| formula | symmetry | theory | minimum first-shell coordination distance d_min of Co [Å] | first-shell Co bond distance (max.) [Å] |
|---|---|---|---|---|
| CuAu2Co | C2/m, No. 12 | GGA-PBEsol | 2.659 | 2.808 |